PBEsol run on (001)-oriented orthorhombic palladium monosilicide surface, slab thickness = 9.2 Å finished: theoretical bandgap = 0.00 eV [experiment: bulk PdSi (B31, Pnma): band gap 0 eV (a metal, no gap)]